Compound, Symmetry, Functional, Calculated smallest direct gap [eV]
K2MgCdAs2, P-4m2, MS2, 0.877